Simulation summary

HfZr3 (P63/mmc), (0001) surface, 10.2 Å film by PET-MAD-S 1.6 (machine-learned potential) => surface energy 1.9 J/m²